First-principles data

Task: estimate the r2SCAN result for a Ga atom (bonded to 4 O; 3.55 Å from the defect) at interstitial H (charge -1; as H on metal; nearest metals Zn at 1.7 Å, Zn at 1.7 Å, Ga at 3.1 Å, Ga at 3.2 Å and Ga at 3.4 Å) in amorphous gallium zinc oxide with an atomic Ga:Zn ratio of 1:1 (remark: not checked against measurements; a learned potential made the glass; usually not the lowest form at this charge; without the cell's charged background, about 0.2 eV higher per unit of positive charge; with the core hole its sign may differ).
Answer: Ga 1s XPS binding energy shift (initial-state approximation) referenced to the mean of all Ga sites in the defect-free film -0.03 eV and initial-state ΔBE(Ga 1s) vs. the same atom without the defect -0.05 eV

Q: What does r2SCAN+rVV10//rev-vdW-DF2 give for the reaction HCHO* → HCO* + H* on Ir(111) precovered with 2.5 Me-amd per nm² (1.61 nm² cell, Me-amd: N,N'-dimethylacetamidinate) (remark: not checked against measurements)?
A: The reaction energy with each species adsorbed separately is -0.68 eV.

Task: estimate the r2SCAN+rVV10 result for the ligand transfer O* + POCl3 → O-POCl2* + Cl*, which hands Cl to a top Si atom (originally bonded to 4 O) on amorphous SiO<sub>2</sub> (1.4 free OH per nm²) (surface unit cell of 1.45 nm²) (remark: one patch of a glass that a learned potential made; the site is in a strained three-membered ring; the surface is metastable, as it has a lower form).
Answer: difference in zero-point energy between the transition state and the adsorbed state (TS minus adsorbed) -0.03 eV, ZPE(TS) − ZPE(separated reactants) 0.02 eV, zero-point energy correction to the pre-reaction adsorption energy 0.04 eV and zero-point vibrational energy correction to the reaction energy, separated reactants to product 0.07 eV

Q: What does HSE06 give for the H interstitial at the SiO<sub>2</sub>/Si<sub>0.5</sub>Ge<sub>0.5</sub>(001) interface (Si<sub>0.5</sub>Ge<sub>0.5</sub> strained to Si) (0.6 Å into the amorphous SiO2 from interface 1, bonded to 2 Si at charge +1, bonded to 1 Si at charge -1, Fermi level at the VBM of Si0.5Ge0.5, against H2 molecules) (remark: one site in one model; not checked against measurements)?
A: The formation energy (q = +1) is 1.11 eV.

Q: What does r2SCAN+rVV10 on rev-vdW-DF2 geometries give for an ordered monolayer of the sulfonic acid C6H6O3S (R-SO3H → RSO3* + ½ H2, R = phenyl) on clean RuAl(110) (grafting density 3.99 molecules/nm², 2 per simulation cell) (remark: this kind of calculation missed its lab check; r2SCAN+rVV10's magnetism here may be an artefact; such changes were mostly too negative)?
A: The work function change upon coating is -2.52 eV.

Task: estimate the PBEsol on r2SCAN geometries result for vacancy-mediated migration of Bi in NbAl<sub>3</sub> (space group No. 139) (Al-site substitutional–vacancy pair, vacancy also on the Al site) (remark: not checked against measurements; activation energies built on it missed their lab check).
Answer: barrier to migration parallel to the (001) plane 1.04 eV, upper bound on the migration barrier for three-dimensional diffusion 1.98 eV and peak energy of the highest impurity–vacancy exchange step, measured from the most strongly bound impurity–vacancy pair 0.67 eV

Q: What does r2SCAN give for an added Ni atom in a-MgAl<sub>2</sub>O<sub>4</sub> (charge state q = +2, lowest-energy site per supercell, averaged over supercells) (remark: this method missed its lab check; a learned potential made the glass)?
A: The NN distance around Ni is 1.98 Å.

Q: What does ωB97M-V//ωB97X-D3(BJ) give for the gas-phase addition RuO4 + HF → RuO3(OH)F?
A: The Eckart tunnelling factor κ at 100 °C for the highest TS is 1.4, the Eckart tunnelling factor κ at 200 °C for the highest TS is 1.2, the Eckart tunnelling factor κ at 300 °C for the highest TS is 1.2 and the Eckart tunnelling factor κ at 400 °C for the highest TS is 1.1.

Task: estimate the r2SCAN+rVV10//rev-vdW-DF2 result for the splitting of adsorbed CH<sub>3</sub>CHCHC into adsorbed CH<sub>2</sub>CHCHC and one hydrogen adatom on the silicon-terminated (210) face of HfSi (axis lengths b < c < a) (remark: the same calculation in rev-vdW-DF2 missed its lab check).
Answer: barrier height from the adsorbed reactant to the transition state 0.93 eV

Task: estimate the HSE06 result for the H-vacancy pair (H<sub>i</sub>–V<sub>Al</sub>) in theta-Al<sub>2</sub>O<sub>3</sub> (charge 0, spin 1, on the Al site with 4 O at a mean 1.77 Å, about C1 symmetry, nucleus: O with 3 Al at 1.80 to 1.94 Å, 4.78 Å from the atom with the most spin).
Answer: isotropic ¹⁷O HFCC -25.3 MHz, anisotropic part b of the ¹⁷O hyperfine interaction (A∥ = a<sub>iso</sub> + 2b) -37.9 MHz, ¹⁷O quadrupole coupling constant -6.38 MHz, quadrupole asymmetry parameter 0.42, Voronoi atomic spin population ρ 0.459 electrons and spin-up minus spin-down s occupation in the atom's PAW sphere 0.010 electrons

Q: What does HSE06+D3(BJ)//r2SCAN+rVV10 give for an isolated Bi adatom on H-passivated Si(111) with one H per top-layer Si atom (remark: the same calculation in r2SCAN+rVV10 missed its lab check on metal adatoms; it has partly or wholly broken a bond of the surface)?
A: The adsorption energy referenced to the isolated gas-phase atom (negative if bound) is -1.336 eV.

Q: What does LAK on r2SCAN geometries give for an H on metal at an O vacancy holding two H (charge +2) in amorphous gallium zinc oxide with an atomic Ga:Zn ratio of 5:1 (remark: such values missed their lab check, which had only other elements; a learned potential made the glass)?
A: The unsigned quadrupolar coupling C_Q of the ²H nucleus, average of 8 sites is 0.088 MHz, the minimum magnitude of the ²H quadrupolar coupling constant C_Q over 8 sites is 0.071 MHz, the largest absolute ²H quadrupole coupling constant C_Q among 8 sites is 0.108 MHz and the 1σ spread in the magnitude of C_Q(²H) across 8 sites is 0.014 MHz.

Q: What does rev-vdW-DF2 give for a SnSSe (S-Sn-Se from the bottom) on ZrSe<sub>2</sub> bilayer with the top layer displaced halfway from the AbC AbC toward the AbC BcA stacking (stacking order: bottom → top, anions: uppercase, in-plane lattices: strained to match) (remark: not checked against measurements; rough, as the gap is nearly or fully closed)?
A: The electrostatic potential jump from the vacuum below to the vacuum above is 241.0 mV.

Q: What does HISS give for the H-Ca pair (H<sub>i</sub>–Ca<sub>Hf</sub>) in monoclinic HfO<sub>2</sub> (net magnetization 0 μB (q = +1), 1 μB (q = 0), metastable geometry for q = 0) (remark: one charge is never the lowest (negative U); one vibration describes it poorly; such values missed their lab check)?
A: The ħΩ (charge +1, +1/0 configuration coordinate) is 89 meV, the dimensionless Huang–Rhys coupling constant S for the defect relaxing in charge state 0 from its charge +1 geometry is 120 and the ħΩ (charge 0, +1/0 configuration coordinate) is 37 meV.

Task: estimate the r2SCAN+rVV10 result for a rearranged form of bare β-Si3N4(0001), after adsorbing 4.7 HF per nm² (1.50 nm² cell) (remark: a rebuilt layer, which a real surface needn't reach).
Answer: VBM of the upper half of the slab vs. vacuum -6.20 eV and E<sub>CBM</sub> − E<sub>vac</sub> for the slab's top half -2.90 eV

Q: What does LC-ωPBE-D3(BJ)/SMD//B3LYP-D4 with no outer waters give for the aqueous conversion of [Zr(C2H3O3)(OH)(H2O)5]²⁺ (dodecahedral, singlet, ligand bound by 1 alcohol OH and 1 carboxyl O, protonated at coordinated alcohol O) to [Zr(C2H2O3)(H2O)6]²⁺ (dodecahedral, singlet, ligand bound by 1 alcohol O and 1 carboxyl O) (balanced by liquid water; ligand, in any protonation state: glycolate) (remark: not checked against measurements)?
A: The standard Gibbs energy change at 25 °C is -5.8 kJ mol⁻¹.

Q: What does r2SCAN+rVV10//rev-vdW-DF2 give for SiCl<sub>4</sub>* scission to SiCl<sub>3</sub>* + Cl* on Si-terminated PtSi (011) (axis convention b < a < c) precovered by 10.1 Pt nm⁻² (1.58 nm² surface supercell) (remark: the same calculation in rev-vdW-DF2 missed its lab check on clean surfaces' barriers; it binds differently on the clean surface)?
A: The difference in gas-referenced transition-state energy between the covered and clean surfaces (covered − clean) is -0.70 eV.

Q: What does r2SCAN+rVV10 on rev-vdW-DF2 geometries give for an ordered monolayer of the amine C10H6F17N (R-NH2 → RNH2*, R = 1H,1H,2H,2H-perfluorodecyl) on clean Pt(111) single-crystal surface (grafting density 3.75 molecules/nm², 1 per simulation cell) (remark: not checked against measurements)?
A: The SAM formation energy per molecule vs the unfunctionalized surface and gas-phase precursor (negative if exothermic) is -2.13 eV and the substrate work function before coating is 5.83 eV.

Q: What does rev-vdW-DF2 give for adsorbed CH<sub>3</sub> on Rh(111) with preadsorbed PF<sub>3</sub> at 3.0 per nm² (1.01 nm² surface supercell)?
A: The total net Bader charge summed over the adsorbate atoms is -0.16 e, the change in surface work function after adsorption is -0.23 eV and the highest unscaled harmonic adsorbate frequency ω<sub>max</sub> is 2809 cm-1.

Task: estimate the r2SCAN with HSE06 band edges + a polaron self-interaction correction result for Ba-site Bi (BiBa) in rhombohedral BaTiO<sub>3</sub>.
Answer: 0–0 transition energy for hole capture starting from charge state 0 3.48 eV, relaxation energy for hole capture in charge state 0 0.48 eV, mean phonon energy ħω for hole capture at q = 0 83 meV, Huang–Rhys factor (lower bound) for hole capture in the 0 charge state 5.8, classical hole capture barrier from the configuration coordinate diagram (initial charge 0) 4.66 eV and full width at half maximum of the emission band at room temperature for hole capture at charge 0 0.49 eV

Q: What does r2SCAN+rVV10 give for an unsupported 10-cation-layer (110) film of zinc-blende ZnO (space group F-43m) (indices based on a 4.5 × 4.5 × 4.5 Å unit cell, 2×2 supercell, coverage of 6 H<sub>2</sub>O per 58 Å² on each side) (remark: not checked against measurements)?
A: The interlayer spacing between cation layers 1 and 2 (numbered from the surface, averaged over both faces) is 1.861 Å, the interlayer spacing between cation layers 2 and 3 (numbered from the surface, averaged over both faces) is 1.514 Å, the interlayer spacing between cation layers 3 and 4 (numbered from the surface, averaged over both faces) is 1.650 Å, the interlayer spacing between cation layers 4 and 5 (numbered from the surface, averaged over both faces) is 1.580 Å and the interlayer spacing between cation layers 5 and 6 (numbered from the surface, averaged over both faces) is 1.628 Å.

Q: What does r2SCAN give for the bound F–vacancy pair, with the vacancy on the W site, in WSi<sub>2</sub> (space group No. 139) (F at a site neighboring 1 Si)?
A: The smallest ħω of the three localized F modes in a rigid host lattice is 31 meV, the intermediate ħω of the three localized F modes in a rigid host lattice is 31 meV and the highest F vibrational frequency ħω in the rigid-lattice approximation is 67 meV.

Task: estimate the r2SCAN result for Nb-site Cd (CdNb) in B-Nb<sub>2</sub>O<sub>5</sub> (space group No. 15).
Answer: number of singly occupied orbitals in the +3 charge state 0.0, number of singly occupied orbitals in the +2 charge state 1, number of singly occupied orbitals in the +1 charge state 0.0, number of singly occupied orbitals in the -3 charge state 0.0 and m<sub>loc</sub>(Cd), q = +2, PAW-sphere projection 0.01 Bohr magnetons

Task: estimate the B2GP-PLYP-D3(BJ)//ωB97X-D3(BJ) result for the gas-phase dissociation Te(NHMe)(NEtMe) → Te(NEtMe) + NHMe (remark: not checked against measurements).
Answer: D_0 1.95 eV